{"compound": "cubic Si3C5", "space_group": "P-43m, no. 215", "method": "GGA-PBE", "remark": "doubtful", "enthalpy of mixing ΔH_mix with respect to pure Fd-3m carbon and Fd-3m silicon [meV atom⁻¹]": 173.1}